Calculated properties

Within r2SCAN+D3(BJ), CaAgBi (space group F-43m, #216) is found to have a V/N of 27.1 A^3/atom.
Within r2SCAN+D3(BJ), P (space group P2/m) (+1% uniaxial strain along [010], other dimensions held) is found to have a lowest zone-center optical phonon frequency (negative if imaginary) of 160.4 1/cm.
Within r2SCAN0, Ca3V2O8 (space group C2/m, #12) is found to have a computed energy band gap of 6.36 eV. Experimentally, Ca3V2O8 (R3c) has an optical gap of 3.5 eV (fundamental absorption boundary, optical absorption).
Within GGA-PBEsol, CdMn2SnO6 (space group R3, #146) is found to have a V/N of 11.2 A^3/atom.
Within GGA-PBEsol, Sr2Pt3Sn (space group R-3m) is found to have an electron-phonon resistivity at 300 K of 18.6 micro-ohm cm.
MoSn3S7Se (space group P3m1, #156) was studied in rVV10, where its near-Fermi-level density of states (DOS, window half-width ≈ 0.4 eV) equals 0.309 states/eV per atom.
Within rev-vdW-DF2, Zr4AgAl3 (space group Pmmm) is found to have a V/N of 19.2 A^3/atom.
Within GGA-PBEsol, VPd2Au (space group P4/mmm) (+0.75% uniaxial strain along [100]) is found to have a lowest zone-center optical phonon frequency (negative if imaginary) of 78.04 1/cm.
CsRbCd2P2 (space group P4mm) (+1.6% biaxial strain in the (001) plane) was studied in GGA-PBEsol, where its V/N equals 28.3 A^3/atom.
Ti4Bi2Sb5As (space group Amm2) (-2.4% biaxial strain in the (010) plane) was studied in r2SCAN+D3(BJ)-ATM, where its computed energy band gap equals 0.00 eV.
Within GGA-PBEsol, Si2Ge3C (space group Imm2, #44) (P = 5 GPa) is found to have a near-Fermi-level density of states (DOS, window half-width ≈ 0.2 eV) of 0.053 states/eV per atom.
Within r²SCAN, Y6In2GaP3 (space group C2/m) (+1% biaxial strain in the (010) plane) (remark: without LO-TO splitting) is found to have a highest phonon wavenumber at q = 0 (without LO–TO splitting) of 306 1/cm.
Within GGA-PBEsol, VC2 (space group P6/mmm, #191) (in the VB2 lattice) (remark: without LO-TO splitting) is found to have a highest phonon wavenumber at q = 0 (without LO–TO splitting) of 395 1/cm.
AlTe (space group R-3m, #166) ((0001) in-plane biaxial strain of -0.75%) was studied in evGW0@r2SCAN, where its computed energy band gap equals 1.81 eV.
CaPtWO6 (space group P312, #149) was studied in GGA-PBEsol, where its ΔHf equals -1.90 eV/atom.
Zr2BTe (space group R-3m) was studied in PET-OMat-S (machine-learned potential), where its ΔHf equals -0.78 eV/atom.
chalcopyrite MgSnP2 was studied in PET-OMAD-S (machine-learned potential), where its V/N equals 24.8 A^3/atom.
Within PET-MAD-S 1.6 (machine-learned potential), Ga5P2Sb3 (space group R3m, #160) is found to have a lowest zone-center optical phonon frequency (negative if imaginary) of 37.67 1/cm, an average κL at 300 K of 17.43 W/mK, a κL perpendicular to c at 300 K of 19.38 W/mK, a κL,c(300 K) of 13.54 W/mK and an average lattice thermal conductivity of the isotopically pure crystal at 300 K of 17.78 W/mK.
Within GGA-PBEsol, CdSe (space group Fm-3m) is found to have a K0 of 72 GPa. Experimentally, it has a bulk modulus of 74 GPa (6-coordinate, high-pressure phase).
Y3In (space group P4/mmm, #123) was studied in MS2, where its ΔHf equals -0.29 eV/atom.
RhSn2 (space group Fm-3m, #225) ((001) in-plane biaxial strain of +1%) was studied in PET-MAD-S 1.6 (machine-learned potential), where its energy relative to the unstrained structure equals 1.862 meV/atom and its average in-plane normal stress (+ tensile, − compressive) equals 1.397 GPa.
Sr2HgF6 (space group Immm, #71) was studied in HSE06, where its computed energy band gap equals 5.04 eV.
Within SCAN0, Sr2AlTaO6 (space group I4/m, #87) (in the Sr2AlBiO6 lattice) (remark: doubtful) is found to have a computed minimum direct energy gap of 6.179 eV.
FrAu2CuSe2 (space group C2/m) (+2% uniaxial strain along [010]) was studied in r²SCAN, where its distance from Fr to its farthest first-shell neighbor equals 4.649 Å.